Simulation summary

| formula | symmetry | system | method | remark | result |
|---|---|---|---|---|---|
| InGaN2 | I-42d | O on N's site | r²SCAN with HSE06 band edges | - | (0/1+) defect level above the top of the valence band 1.49 eV; (0/1+) defect level below the bottom of the conduction band 0.01 eV |
| trigonal HfMo2O8 | P-3m1 | (0001) surface, O-terminated, with Mo beneath | r²SCAN+rVV10 | - | E_cleav 31.5 meV/Å²; mean in-plane tensile surface stress 0.1 N/m |
| triclinic Cd2B2O5 | P-1 | V_{O}, lattice site 2i, frac. coords [0.27, 0.7, 0.06] | r²SCAN with HSE06 band edges | further charges may be stable | (0/2+) defect level above the top of the valence band 2.58 eV; (0/2+) defect level below the bottom of the conduction band 1.78 eV |
| orthorhombic Ba4MgSi2N6 | Fddd | (011) surface, Ba-terminated, with Ba and N beneath | r²SCAN | - | energy of the lowest unoccupied surface state below the CBM 0.83 eV; mean in-plane tensile surface stress 1.4 N/m |